DFT results

Within r2SCAN+rVV10, NaSiSrTe [P-4, #81] is found to have an energy of formation of -0.92 eV per atom.